First-principles data

indium gold zirconium telluride (InAuZrTe3) (Cmcm, no. 63), (010) surface plane, slab thickness = 22.4 Å
functional: DFT (PBEsol)
vacuum work function: 4.05 eV

USn3 (Pm-3m), (111) surface, 10.5 Å film
functional: DFT-LDA
remark: not the ground state; doubtful
vacuum work function: 4.22 eV

Hf4TiZn5 (P4/mmm), (101) surface, 12.6 Å film
functional: r2SCAN+SOC
vacuum work function: 3.98 eV

hafnium nickel silicide (HfNi2Si2) (P4/nmm, no. 129), (100) surface plane, slab thickness = 3.7 Å
functional: DFT-LDA
vacuum work function: 4.69 eV